When Rb$_{4}$CuPBr$_{3}$ (No. 187) (at 0.5 GPa) is calculated with RPBE, the near-Fermi-level density of states (DOS, window half-width ≈ 0.2 eV) is 0.251 states/eV per atom and the highest spin magnetic moment among all atomic sites is 0.000 Bohr magnetons.

When Zn$_{3}$SeTe$_{2}$ (No. 156) is calculated with PBE, the volume is 27.5 Å3/atom.

When cubic strontium tin oxide (No. 221) is calculated with MACE-MPA-0+D3(BJ) (machine-learned potential) (remark: without LO-TO splitting), the highest optical phonon frequency at Γ is 679 cm⁻¹.

We ran GFN1-xTB (tight binding) on Ge9Si5 (R3m) (remark: doubtful: the gap is so narrow that the bands may be inverted) and found that its orientationally averaged effective hole mass (harmonic average) is 0.117 m_0.

When Rb$_{5}$AgTe$_{3}$ (No. 189) is calculated with PET-OMat-S (machine-learned potential) (remark: without LO-TO splitting), the highest optical phonon frequency at Γ is 121 cm⁻¹.

We ran GLLB-SC on 3R-MoSSe (-2% biaxial strain in the (0001) plane) and found that its electron effective mass is 0.50 m_0.

When BiSbO$_{4}$ (bismuth antimonate) (No. 65) (at 4 GPa) is calculated with HSE06@PBE, the calculated energy gap is 1.85 eV.

We ran WC on Pt$_{2}$NiCu$_{9}$ (No. 123) (remark: doubtful) and found that its near-Fermi-level density of states (DOS, window half-width ≈ 0.4 eV) is 0.478 states/eV per atom.

We ran r2SCAN+D4 on In$_{3}$Sb$_{2}$As (No. 119) and found that its incompressibility is 49 GPa.

When FeCoB$_{2}$ (No. 31) is calculated with PBEsol, the volume is 7.6 Å3/atom.

When PbLaAlO$_{4}$ (No. 107) is calculated with PBEsol, the electron effective mass is 0.53 m_0.

We ran LDA on Na$_{5}$SbF$_{2}$ (No. 123) (at 12 GPa) and found that its volume is 15.6 Å3/atom.

When InScAsCl (No. 160) (at 8 GPa) is calculated with rev-vdW-DF2, the volumetric change is -20.11 %.

When Hf2Ti3VN6 (Cm) (+1% uniaxial strain along [001]) is calculated with PBE, the near-Fermi-level density of states (DOS, window half-width ≈ 0.4 eV) is 0.402 states/eV per atom.

When Er$_{2}$Fe$_{17}$C$_{2}$ (No. 12) is calculated with PBE (remark: 4f levels left out), the calculated lowest unoccupied minus highest occupied band energy on the Brillouin-zone sampling grid (can exceed the band gap, 0 if smaller than 0.1 eV) is 0.00 eV.

When K$_{6}$MnO$_{4}$ (No. 186) is calculated with PBE+U, the highest spin magnetic moment among all atomic sites is 4.500 Bohr magnetons.